Calculated properties

HfSnO$_4$ in P2/c, temperature: 300, grain: 20 by r²SCAN → lattice thermal conductivity along c at 300 K by the Boltzmann equation in r2SCAN 17.95 W/(m K)
AuSbSe in Pca2$_1$, temperature: 300 by r2SCAN+rVV10 → lattice thermal conductivity along c at 300 K by the Boltzmann equation in r2SCAN 4.08 W/(m K)